DFT results

| formula | system | method | remark | IP [eV] |
|---|---|---|---|---|
| boron antimonide | 2D sheet | SCAN | - | 4.59 |
| stannous oxide | 2D sheet | MS2 | - | 5.76 |
| HfSSe | 2D sheet, ε_biax = +0.8% in plane | HSE06@PBE | - | 6.29 |
| bismuth trisulfide | 2D sheet, ε_biax = -1% in plane | PBEsol | - | 5.84 |
| WSeTe | sheet | PBEsol | doubtful | 4.66 |
| HfS2 | sheet, +0.75% biaxial strain in its plane | MS2 | - | 6.72 |
| Ga2BiSb3Te9 | sheet | LDA | doubtful | 5.21 |
| MoW2S6 | 2D sheet, +4.8% uniaxial strain along the shortest lattice vector | HSE03 | - | 6.08 |